{"formula": "RbY2TlS4", "sg": "P-6m2", "case": "(11-20) surface, 6.0 Å film", "xc": "DFT-PBEsol", "γ_surf [J m-2]": 0.73}
{"formula": "Ru₃CoAgAl₅", "sg": "Cm, No. 8", "case": "nickel on the ruthenium site (next to 1 Ag, 7 Al, 2 Co and 4 Ru), 1 in every 9 substituted", "xc": "r²SCAN+rVV10", "DOS near E_F (about ±0.4 eV) [states/eV per atom]": 0.408, "spin polarization P close to the Fermi level [%]": -18.88, "total magnetization of the cell [μB]": 7.499, "max. atomic spin moment m_s [μB]": 2.040}